Formula, System, Functional, Remark, Result
molybdenum thermal ALD on the Mo(110) surface by alternating MoO2I2 and CH3OH pulses, "doses: 10 Pa for 2 s then 100 Pa for 10 s, with 5 s purges", a mean-field microkinetic model on r2SCAN+rVV10//rev-vdW-DF2 (worse than guessing on published processes), "this model missed its lab check; saturation is unsure, as dense layers rebuild the surface; no growth of Mo, with solid MoO2 favoured; that may be false, as this functional puts deposition too far uphill", net number of Mo atoms deposited per unit area per cycle at 100 °C 0.00 atoms/nm²; net number of Mo atoms deposited per unit area per cycle at 400 °C 0.00 atoms/nm²
Co in place of Zn at the 180° domain wall on (21-30) in wurtzite ZnO, "an IDB* with a kink every 2½ cells, whose step moves those kinks, charge 0, one defect per 89 Å² of wall", HSE06 on r2SCAN+rVV10 geometries, not checked against measurements, "domain-wall step barrier through the defect, easier direction 0.577 eV; migration barrier for the domain-wall step through the defect, harder direction 0.578 eV; overall activation energy for the domain wall to cross the defect, easier direction 0.581 eV; overall DW propagation barrier across the defect site (harder direction) 0.581 eV; Eb of the pristine domain wall (same wall area) 0.486 eV"
bare W(110) slab, "bis(acetylacetonato)dicarbonylruthenium adsorbed, 1.48 nm² cell", transition-state theory on r2SCAN+rVV10, crowded by its periodic images; the adsorbed molecule has a nearly broken bond, "activation energy of non-dissociative desorption at 250 °C (Arrhenius) 6.14 eV; log10 of the pre-exponential for desorption of the adsorbed molecule without reaction, in s⁻¹, at 250 °C 22.7; base-10 logarithm of the rate constant for desorption of the intact molecule in s⁻¹ at 150 °C -50.5; base-10 logarithm of the rate constant for desorption of the intact molecule in s⁻¹ at 250 °C -36.5; base-10 logarithm of the rate constant for desorption of the intact molecule in s⁻¹ at 350 °C -27.0; base-10 logarithm of the rate constant for desorption of the intact molecule in s⁻¹ at 450 °C -20.2"
an O vacancy with added S near the interface of amorphous HfO2 on amorphous InGaZn4O7, 0.2 Å into the amorphous HfO2 from interface 1, HSE06 hybrid DFT, one site in one model, "total spin magnetisation in charge state +4 0.00 Bohr magnetons; closest-neighbor bond length of the S atom, to O, charge state +4 1.574 Å; net atomic charge on the S atom from IAO population analysis, charge state +4 0.87 e"
amorphous In-Ga-Zn-O (In:Ga:Zn = 2:1:2), "H atom (of a hydroxyl; nearest O at 0.995 and 1.67 Å; its O has Zn at 2.10 Å (which has 4 O), In at 2.19 Å (6 O), In at 2.19 Å (5 O)) at interstitial H (charge -1; as a hydroxyl; nearest metals In at 2.6 Å, Zn at 2.7 Å, In at 2.7 Å, In at 2.7 Å and In at 2.8 Å)", r2SCAN meta-GGA, "such values missed their lab check, which had only other elements; a learned potential made the glass; it may ionize in a larger cell; metals trap two of the electrons, and in HSE06 such forms are almost never as stable as charge +1; includes a lasting rearrangement of the glass", ²H QCC (C_Q) 0.201 MHz; asymmetry parameter of the nuclear quadrupole interaction 0.07
gaseous StBu, name: tert-butanethiyl radical, r2SCAN-D4//ωB97X-D3(BJ), this method's mean absolute error is over its lab check's limit, EA_ad 1.95 eV
"the aqueous cleavage of the Si-N bond of SiH-NH at a corner of the cage Si4(NH)6, whose other corners bear H (a cluster model of silicon nitride) by HF", "3 further explicit waters, etchant at 1 mol/L, associative path", LC-ωPBE-D3(BJ)/SMD//B3LYP-D4, this method missed its lab check; ωB97M-V's Si-N barriers are far below those from measured etch rates, ΔG‡ at 25 °C (maximum rise in G from the reactants or any prior minimum) 16.8 kJ mol⁻¹; log10 of the per-bond transition state theory rate in s⁻¹ at 25 °C in 1 M etchant 9.8
elementary step CHCCHCHCHC* + * → CCHCHCHC* + CH* on Cu(111), -, harmonic transition-state theory on RPBE//rev-vdW-DF2, -, "lg(k_fwd/s⁻¹) at 200 °C -6.2; lg(k_fwd/s⁻¹) at 300 °C -2.8; lg(k_fwd/s⁻¹) at 400 °C -0.5; log10 kb (s⁻¹ per site, unit coverages) at 300 °C 7.9"